Formula; Space group; System; Theory; Remark; Result; experiment
HgScCsF6; #149; neutral Kr interstitial defect, calculated in a cell of 27 atoms; DD-r2SCANH; -; "calculated largest Eg near the Fermi energy 8.859 eV; calculated electronic gap between occupied and empty levels 8.859 eV"; -
Rh6Zr5Sc; #65; (010) surface, 13.8 Å thick film; HSE06 hybrid DFT; doubtful: it includes the strain energy of another functional's geometry; γ_surf 1.44 J m⁻²; -
MoReSn2S8; P-6m2; Bi substituting for Mo, 1 in 4; optB88-vdW; doubtful: the cells may differ in a second way, such as a distortion that only some of them made, so their differences needn't come from the stated change; density of electronic states g(E) within roughly 0.4 eV on either side of the Fermi level 0.251 states/eV per atom; -
Al3ZnAg4La2; #21; Si-for-Al substitution (4-fold site), 1 out of 9; optB88-vdW; doubtful: it includes the strain energy of another functional's geometry; energy of substitution 0.20 eV; -
SnZrBa2O6; #225; Ga-for-Sn substitution, 1 out of 4; MACE-MPA-0 (machine-learned potential); -; energy of substitution 0.97 eV; -
MoAs; #187; -; PBEsol+DMFT; -; calculated electronic band gap 0.00 eV; -
SnInAgTe4; #82; Nb-for-Sn substitution, 1 out of 5; HSE06 hybrid DFT; -; "calculated largest Eg near the Fermi energy 1.027 eV; calculated electronic gap between occupied and empty levels 1.027 eV; total spin magnetic moment of the cell 1 μ_B; maximum site-projected spin moment 0.793 μ_B"; -
tau-AlMn; -; -; DFT-LDA; doubtful: it relaxed to a cell whose proportions differ from the given one's by over 8%; "density of electronic states g(E) within roughly 0.4 eV on either side of the Fermi level 0.724 states/eV per atom; spin polarisation of the electronic states near the Fermi level -33.25 %; maximum site-projected spin moment 2.022 μ_B"; AlMn (τ, P4/mmm): ordered moment = 1.94 μB (for Mn)
GaTi3CN; #164; Sn-for-Ga substitution, 1 out of 8; DFT-LDA; doubtful: it includes the strain energy of another functional's geometry; energy of substitution 0.12 eV; -
NbTa2O6; #136; -; HSE06 hybrid DFT; doubtful: a missing or small moment may come from starting with too little spin, or none; density of electronic states g(E) within roughly 0.4 eV on either side of the Fermi level 0.222 states/eV per atom; -
GaRuMg; -; slab model of the (110) surface, thickness ≈ 14 Å; SG4; -; density of electronic states g(E) within roughly 0.2 eV on either side of the Fermi level 0.603 states/eV per atom; -
ordered Ba0.5Ca0.5RuO4; #2; Cl-for-O substitution (4-fold site), 1 out of 24; DFT (PBEsol); -; energy of substitution 0.70 eV; -
Pb3SeTe2; #59; (010) surface, 9.5 Å thick film; DFT-LDA; -; ionization potential (IP) 4.91 eV; -
AlNbC; #129; (110) surface, 6.6 Å thick film; r2SCAN meta-GGA; -; "mean nearest-neighbour (NN) spacing 2.072 Å; film thickness measured between the outermost atomic centers 4.652 Å; closest atom–atom distance 2.011 Å"; -
Li2O; #136; (001) surface, 4.6 Å thick film; DFT (PBEsol); -; γ_surf 1.27 J m⁻²; -
Hf6C3O2; #12; -; r2SCAN meta-GGA; -; volume per atom 13.2 Å^3/atom; -